r2SCAN+rVV10 predicts that a film of Rh (111) (Fm-3m) on TiSi2 (001) (Fddd), fit 2 has a work of separation of 5.73 J m-2, a minimum atom–atom distance between film and substrate of 2.39 Å and a work function difference (Rh minus TiSi2) of 1.52 eV.

r2SCAN with HSE06 band edges gives K on ZnS(001) (remark: this method failed a lab check: a barrier's change between two contacts on one III–V crystal; this method failed a lab check: a barrier's change between two nitrides or other such compounds on Si or Ge) an n-type Schottky barrier of 0.172 eV and a p-type Schottky barrier of 3.19 eV.

r2SCAN+rVV10 with HSE06 band edges gives a Ta (110) (Im-3m) contact to 4H SiC (10-10) (remark: this method failed a lab check: a barrier's change between two metals on one substrate) an n-type Schottky barrier of 1.56 eV and a p-type Schottky barrier of 1.58 eV.

DFT-r2SCAN gives a SrGe/Si (110) stack an interfacial energy per unit area (γ_int) of 0.636 J m-2.

r2SCAN+rVV10 with HSE06 band edges gives ZnS (100) (F-43m) on a SrWO4 (001) (I4_1/a) substrate a ΔEv (ZnS relative to SrWO4) of 2.91 eV and a ΔEc (ZnS relative to SrWO4) of 0.360 eV.

a dielectric-dependent hybrid with spin–orbit coupling predicts that PbTiO3/KNb0.5Sb0.5O3 on KNb0.5Sb0.5O3(001) (remark: this method failed a lab check: barrier for electrons) has a ΔEc (KNb0.5Sb0.5O3 relative to PbTiO3) of 0.709 eV.

r2SCAN+rVV10 predicts that a film of BeO (0001)A (P6_3mc) on NdGaO3 (110) (Pnma) has a work of separation of 2.58 J m-2, a minimum atom–atom distance between film and substrate of 1.51 Å and an interface dipole (ID) of -1.17 eV.

DFT-PBEsol predicts that Al3 Pa1 in P6_3/mmc, hexagonal has a crystallographic density Dx of 6.77 g/cm³, an energy relative to competing phases of -4 meV per atom and an electronic density of states at the Fermi level N(EF) of 1.06 per eV per atom.

r2SCAN+rVV10 with HSE06 band edges predicts that a Nb3Pt (110) (Pm-3n) contact to MgSiN2 (010) (Pna2_1), fit 2 (remark: this method failed a lab check: a barrier's change between two metals on one substrate) has an n-type Schottky barrier of 2.45 eV and a p-type Schottky barrier of 3.13 eV.

r2SCAN+rVV10 gives a film of CdTe (110) (F-43m) on CaMg2N2 (10-11) (P-3m1), fit 3 a work of separation of 0.508 J m-2, a minimum atom–atom distance between film and substrate of 2.35 Å and an interface dipole (ID) of 1.70 eV.

r2SCAN+rVV10 gives P-4m2 InGaAs2(112) [zincblende (110)] on Fd-3m ZnGa2O4(110) a work of separation of 1.21 J m-2, a minimum atom–atom distance between film and substrate of 1.95 Å and an interface dipole (ID) of -0.426 eV.

r2SCAN+rVV10 with HSE06 band edges gives a TiN (100) (Fm-3m) contact to NaMgF3 (001) (Pnma) (remark: this method failed a lab check: a barrier's change between two metals on one substrate) an n-type Schottky barrier of 2.03 eV and a p-type Schottky barrier of 7.58 eV.